Simulation summary

Task: estimate the r2SCAN ΔSCF on r2SCAN+rVV10 geometries result for a Cl atom (bonded to Si; accepting an H bond from O) of intact adsorbed SiH2Cl2 on hydroxylated anatase TiO2(001) at a terminal OH coverage of 4.7 nm⁻² (θ = 0.78 nm⁻²) (remark: its lab check passed, but had no case like this; the real surface's full reconstruction is left out; partly dissociated, with a bond stretched by over 18%).
Answer: core-level Cl 2p3/2 binding energy (from the vacuum level of the adsorbate-free surface, calibrated to one measured line) 205.35 eV